{"formula": "BaBiO2Br", "sg": "I4mm, No. 107", "case": "(100) facet, film 4.1 angstroms in thickness", "xc": "HSE06", "ionization potential (IP) [eV]": 6.3}
{"formula": "epsilon-InSe", "case": "freestanding sheet, 2 ML", "xc": "HSE06@PBE", "ionization potential (IP) [eV]": 6.0}